First-principles data

Pd₄HfCa₃ (space group P4/mmm) / DFT (r2SCAN) / ε2 at 0.5 eV excluding the intraband (Drude) term 41 / ε2 at 0.75 eV excluding the intraband (Drude) term 76 / ε2 at 1 eV excluding the intraband (Drude) term 56 / ε2 at 1.25 eV excluding the intraband (Drude) term 28 / ε2 at 1.5 eV excluding the intraband (Drude) term 15 / ε2 at 2 eV excluding the intraband (Drude) term 7.9